Simulation summary

According to SOGGA, NpSb2(110) (Cmce, orthorhombic) (8.6 Å thick film) has a computed VBM–CBM gap of 0.00 eV.
At the HSE12s level, the point defect Vac_N^{0} in Ti4TaN4 (I4/m, tetragonal) (supercell size: 36 atoms) shows a DOS within ~0.4 eV of EF of 0.352 states/eV per atom.
According to r2SCAN meta-GGA, the point defect Cu_i^{0} in Sn2Ge3Te5 (Cm, monoclinic) (supercell size: 40 atoms) (remark: doubtful: the result may have an error that comes from the set-up or the analysis) has a greatest distance moved by any host atom of 0.690 Å.
According to r2SCAN meta-GGA, Ti2AgAu3Ga2 (P4mm, tetragonal) has an enthalpy of formation of -0.23 eV atom⁻¹.
At the PET-OMat-S (machine-learned potential) level, AgSn2Se3(010) (Immm, orthorhombic) (5.7 Å thick film) shows a surface energy of 0.11 J m⁻².
At the r2SCAN meta-GGA level, a film, in (10-10) orientation, of GdPdAl (~12 Å thick) shows a DOS within ~0.2 eV of EF of 0.672 states/eV per atom, a spin polarization near the Fermi level of 15.37 % and a largest atomic spin magnetic moment of 7.216 μ_B.
At the revTPSS level, the point defect Se_S (4-fold site) in Pb2CdS3 (Imm2, orthorhombic) (1 in every 15 substituted) (remark: doubtful: it includes the strain energy of another functional's geometry) shows a substitution energy of -0.02 eV.
At the DFT (PBEsol) level, PdTe5(100) (P2/m, monoclinic) (10.2 Å thick film) shows an electron work function of 4.65 eV.
At the DFT-LDA level, the point defect Bi_Cd in wurtz-stannite Ag2CdGeS4 (1 in every 4 substituted) (remark: doubtful: it includes the strain energy of another functional's geometry) shows a substitution energy of 1.78 eV.
At the DFT-LDA level, a film, in (110) orientation, of Sr3Zn2Sn4 (≈9-Å-thick layer with the outermost Sn substituted by Pb, indices in the ordered crystal's lattice basis) shows a DOS within ~0.2 eV of EF of 0.518 states/eV per atom.
According to SevenNet-l3i5 (machine-learned potential), the point defect Vac_Te^{0} (site 2 of 2) in Y8As3Te4Se (R-3m, rhombohedral) (32-atom cell, chemical potentials of the pure elements) has an E_form of 3.50 eV.
At the DFT (PBEsol) level, ScAuAg(100) (P4/nmm, tetragonal) (8.8 Å thick film) shows a DOS within ~0.2 eV of EF of 0.597 states/eV per atom.
According to EAM (force field), TaPt8 (I4/mmm, tetragonal) has a Voigt–Reuss–Hill shear modulus of 45.72 GPa, a VRH Young's modulus of 129.2 GPa, a second-order elastic constant C11 of 327.5 GPa, a second-order elastic constant C12 of 189.9 GPa, a second-order elastic constant C13 of 228.8 GPa and a second-order elastic constant C33 of 274.2 GPa.
According to MACE-MPA-0 (machine-learned potential), AlGaSi2O6 (P31m) has an enthalpy of formation of -2.57 eV atom⁻¹.
At the DFT (PBEsol) level, the point defect Ir_Zr in rock-salt ZrC (1 in every 16 substituted) shows a unit-cell edge length a of 4.644 Å, an average distance from the dopant site to its 6 nearest neighbors of 2.306 Å and a ΔV/V (per-atom volumes) of -1.585 %.
At the HSE06 hybrid DFT level, a (0001) film of Au2Ag3 (about 12 Å thick ({111} on the underlying cubic axes), with Li for the outermost Ag) (remark: doubtful) shows an electron work function of 3.74 eV.
At the DFT-LDA level, Cd substituting for In in InGa5S6 (P3m1) (1 in 4) (remark: doubtful: the moment doesn't fit the electron count, so bands are partly filled on this k-mesh) shows a net spin magnetic moment per cell of 0.776 μ_B and a largest atomic spin magnetic moment of 0.111 μ_B.
At the DFT-LDA level, Y4ScCu5 (P4/mmm) (remark: doubtful: it includes the strain energy of another functional's geometry) shows an enthalpy of formation of -0.23 eV atom⁻¹.
At the MS0 level, the point defect Sb_Ta (next to 13 Ta and 1 Te) in a sheet of Ta5Te2 (1 in every 20 substituted) (remark: doubtful: it includes the strain energy of another functional's geometry) shows a substitution energy of 0.33 eV.
According to HSE06 hybrid DFT, Ag2HgGeS2Se2 (C2) has a computed largest eigenvalue gap in the neighborhood of the Fermi level of 0.899 eV and a computed occupied-unoccupied gap of 0.899 eV.
At the r2SCAN meta-GGA level, the (001) surface of Lu2Te3 (Fddd) (18.9 Å film) shows an ionization energy of 5.13 eV.
At the r2SCAN meta-GGA level, Ca6Au5Cu (Cmmm, orthorhombic) shows a unit-cell edge length a of 5.077 Å, a lattice constant b of 15.23 Å and a cell length c of 7.216 Å.
According to DFT (PBEsol), the point defect Rh_Pt in Pt2CuAl (P4/mmm, tetragonal) (1 in every 16 substituted) has a substitution energy of 0.39 eV.
At the DFT-LDA level, the point defect Sn_Ti (site 1 of 6) in Ti6V2CN3 (Cm, monoclinic) (1 in every 18 substituted) shows a DOS within ~0.4 eV of EF of 0.648 states/eV per atom.
At the N12-SX level, Te substituting for Se in a sheet of Mg2SeI2 (1 in 7) shows a computed largest eigenvalue gap in the neighborhood of the Fermi level of 3.462 eV and a computed occupied-unoccupied gap of 3.462 eV.
At the r2SCAN meta-GGA level, the point defect Sn_Al^{0} (site 2 of 2) in Hf12Al3Sn (P4/mmm, tetragonal) (supercell size: 32 atoms) shows a DOS within ~0.4 eV of EF of 0.812 states/eV per atom.
At the DSH level, the point defect Tl_Ag^{0} in Na2AgTlF6 (R3, rhombohedral) (supercell size: 40 atoms) shows a computed largest eigenvalue gap in the neighborhood of the Fermi level of 5.600 eV and a computed occupied-unoccupied gap of 5.600 eV.
At the r²SCAN+SOC level, the point defect Vac_Hf^{0} (14-fold site) in Hf6Zr2Mn (P-62m, hexagonal) (27-atom cell, chemical potentials of the pure elements) (remark: doubtful: it includes the strain energy of another functional's geometry) shows an E_form of 2.75 eV.
According to r²SCAN+SOC, the point defect Vac_Al^{0} (site 3 of 3) in Ba2GaAl4Si3 (P-4m2, tetragonal) (supercell size: 40 atoms) has a DOS within ~0.4 eV of EF of 0.278 states/eV per atom.
According to HSE06 hybrid DFT, LiCdPSe4(100) (I-4, tetragonal) (6.2 Å thick film) has a computed VBM–CBM gap of 3.08 eV.
At the PET-OMAD-S (machine-learned potential) level, Pd9Sn2Bi (P4/mmm, tetragonal) shows an enthalpy of formation of -0.45 eV atom⁻¹.
At the HSE06 hybrid DFT level, the point defect Bi_Ti in Ti2NAs (P6_3/mmc, hexagonal) (1 in every 16 substituted) shows a substitution energy of 7.57 eV.